Computed values

| crystal | symmetry | case | theory | remark | result |
|---|---|---|---|---|---|
| Ag$_{2}$CdGeS$_{4}$ | Pmn2$_{1}$ | - | HSE06 hybrid DFT | - | volume per atom 23.3 Å³ per atom |
| IrCuBe$_{2}$ | Fm$\bar{3}$m | - | r2SCAN meta-GGA | - | incompressibility 208 GPa |
| Ni$_{4}$Be$_{3}$Al | P4/mmm | - | r2SCAN+rVV10 | - | net magnetization 0.00 Bohr magnetons per atom |
| RbUO$_{3}$Br | P2$_{1}$/m | - | r2SCAN+rVV10 | - | D$_{calc}$ 5.78 g cm⁻³; signed distance to the hull of all other phases (positive above) -21 meV atom⁻¹; cohesive energy (E$_{coh}$) 5.65 eV/atom |
| Ge$_{4}$SiSe$_{6}$ | Cc | (31$\bar{2}$) surface plane | r2SCAN+rVV10 | - | surface energy 0.29 J m-2 |
| Ti2N | P-31m | (11-22) surface | r2SCAN meta-GGA | - | WF 3.27 eV |
| Ba$_{2}$LaNbO$_{6}$ | C2/m | - | r2SCAN+rVV10 | - | incompressibility 133 GPa |
| SrCd2P2 | P-3m1 | - | r2SCAN+rVV10 | - | net magnetization 0.00 Bohr magnetons per atom |
| CrGeSbO$_{6}$ | P4$_{2}$nm | neutral O-site vacancy, O-rich regime | r2SCAN+U | - | formation energy 4.20 eV |
| MgZn$_{2}$Se$_{3}$ | Cc | - | r2SCAN meta-GGA | - | formation energy -1.05 eV/atom |
| GaGeSb | P$\bar{3}$m1 | (01$\bar{1}$1) surface plane | RPBE | - | adsorption energy of intact CO$_{2}$ (RPBE) -0.12 eV |
| BaAg$_{2}$GeTe$_{4}$ | I$\bar{4}$2m | - | r2SCAN meta-GGA | - | net magnetization 0.00 Bohr magnetons per atom |
| CaBi6V4O20 | P-1 | (010) surface, on: anion, u: V 3 | r2SCAN+U with 3 eV on V | - | anion-site hydrogen adsorption energy ΔE$_{ads}$ -0.69 eV |
| Cu$_{17}$Sn$_{2}$ | R$\bar{3}$m | (01$\bar{1}$1) surface plane | r2SCAN meta-GGA | - | surface energy 1.27 J m-2 |
| LuMgCuAs$_{2}$ | P3m1 | - | r2SCAN meta-GGA | - | calculated band gap E$_{g}$ 0.49 eV |
| Na3SnSb3 | P21/c | - | r2SCAN+rVV10 | - | formation energy -0.31 eV/atom |
| Pt7Ag3 | Amm2 | - | MS2 | - | volume per atom 15.3 Å³ per atom |
| CdInSbTe | Pmn2$_{1}$ | - | r2SCAN meta-GGA | - | D$_{calc}$ 5.61 g cm⁻³; signed distance to the hull of all other phases (positive above) 16 meV atom⁻¹; cohesive energy (E$_{coh}$) 2.46 eV/atom |
| TiGe | Pnma | (110) surface plane | r2SCAN meta-GGA | - | surface energy 1.42 J m-2 |
| MnSb3 | Im-3 | - | r2SCAN meta-GGA | - | modulus of elasticity in shear 29 GPa; E-modulus 70 GPa |
| Cd$_{3}$Se$_{2}$S | Cc | Mg interstitial | the study of a defect (r2SCAN+rVV10, against HSE06's band edges) | - | mid-gap defect formation energy in the most favourable chemical-potential limit 0.53 eV; ΔE$_{f}$ of the interstitial (E$_{F}$ at mid-gap, μ of the pure element) -1.29 eV |
| NiMnV$_{4}$O$_{12}$ | P$\bar{1}$ | (10$\bar{1}$) surface plane | r2SCAN+U | - | surface energy 0.83 J m-2 |
| Ti$_{5}$Sn$_{3}$ | P6$_{3}$/mcm | (0001) surface plane | r2SCAN meta-GGA | on (0001), next to Ti | activation barrier E$_{a}$ for H$_{2}$O(ads) dissociation calculated with the r2SCAN functional 0.41 eV; r2SCAN dissociative adsorption energy of H$_{2}$O (adjacent fragments) -3.31 eV; r2SCAN saddle-point energy for H$_{2}$O dissociation -0.586 eV |
| Li$_{2}$B | Cmcm | - | r2SCAN meta-GGA | - | volume per atom 13.6 Å³ per atom |